{"formula": "YHfCu2", "sg": "P4/mmm", "xc": "r2SCAN", "states at the Fermi level [per eV per atom]": 0.79}
{"formula": "Ca3NbPd12", "sg": "P4/mmm", "xc": "r2SCAN", "states at the Fermi level [per eV per atom]": 0.51}
{"formula": "HfTaP", "sg": "Pnma", "xc": "r2SCAN", "states at the Fermi level [per eV per atom]": 0.45}
{"formula": "Ag2RhGa", "sg": "P4/mmm", "xc": "r2SCAN", "states at the Fermi level [per eV per atom]": 0.21}